- YInTeSe (R3m), (11-20) surface, ending in YInTeSe over YInTeSe: r2SCAN+rVV10 directionally averaged tensile surface stress 0.4 N/m
- (01-12) Hf3NbC4 surface (R-3m, rhombohedral), terminated by half a plane of C, with half a plane of Hf, half a plane of C and HfNb beneath: DFT (r2SCAN) directionally averaged tensile surface stress 0.2 N/m
- (010) Ag2SnTeS2 surface (Imm2, orthorhombic), Ag-terminated, with S beneath: r2SCAN+rVV10 directionally averaged tensile surface stress -0.4 N/m
- (350) BaCu8P4 surface (I4/m, tetragonal), Cu2P2-terminated, with BaCu4 beneath: DFT (r2SCAN) directionally averaged tensile surface stress 0.3 N/m
- (10-14) Tl2Zr3OF12 surface (R-3m, rhombohedral), terminated by half a plane of F, with half a plane of F and F beneath: DFT (r2SCAN) directionally averaged tensile surface stress -0.2 N/m
- Y3Pd2Si3 (Cmcm), (100) surface, ending in Y3Pd2Si3 over Y3Pd2Si3: DFT (r2SCAN) directionally averaged tensile surface stress 1.1 N/m
- (10-12) EuAuSb surface (P63/mmc, hexagonal), AuSb-terminated, with 2 Eu beneath: r2SCAN+rVV10 directionally averaged tensile surface stress 0.8 N/m
- (100) TiRu4Al3 surface (I4/mmm, tetragonal), TiRu4Al3-terminated, with TiRu4Al3 beneath: DFT (r2SCAN) directionally averaged tensile surface stress 3.1 N/m
- AgHg2GaSe4 (I-42m), (110) surface, ending in half a plane of Hg over Se: r2SCAN+rVV10 directionally averaged tensile surface stress 0.4 N/m
- Zr2Rh (I4/mcm), (101) surface, ending in Zr over Rh: DFT (r2SCAN) directionally averaged tensile surface stress 1.8 N/m
- NdPt2B (P6222), (10-10) surface, ending in half a plane of NdB over 2 Pt: DFT (r2SCAN) directionally averaged tensile surface stress 1.1 N/m
- (010) K2LiAlP2 surface (Ibam, orthorhombic), K-terminated, with P beneath: DFT (r2SCAN) (remark: The ionisation energy lies outside the usual range, so it may be wrong) directionally averaged tensile surface stress 0.5 N/m
- K3GeO3(NH2) (P-1, triclinic), (011) face, H-terminated, with K beneath: DFT (r2SCAN) directionally averaged tensile surface stress 0.6 N/m
- (10-10) BiFeIrO6 surface (P-31c, trigonal), terminated by BiO2 (out of BiIrO4), with IrO2 (out of BiIrO4) and 2 O beneath: DFT (r2SCAN) directionally averaged tensile surface stress 1.1 N/m
- (0001) epsilon-NiIn surface (P6/mmm, hexagonal), terminated by half a plane of In, with Ni3In beneath: DFT (r2SCAN) directionally averaged tensile surface stress 1.5 N/m
- (011) MnP-type cobalt monoarsenide surface, As-terminated, with Co beneath: DFT (r2SCAN) directionally averaged tensile surface stress 2.2 N/m